DFT results

Rb4ScCr2F12 in I4_1md, #109 by r2SCAN+U => ρ_calc 3.95 g/cm^3, energy relative to the most stable decomposition products 31 meV/atom
Y(OH)F2·H2O in P2_1/c, #14 by DD-r2SCANH with spin-orbit coupling => theoretical electronic band gap 10.05 eV
Tl4Cu3O4Br2 in P4/mmm by r2SCAN+rVV10 => site magnetic moment (max.) 0.55 μ_B, modulus of the electron spin polarization P(EF) 50 %
rock-salt barium sulfide by r2SCANh => ΔEf -2.47 eV atom⁻¹; vs experimental value: formation enthalpy -443.5 kJ/mol (NaCl type, 298 K)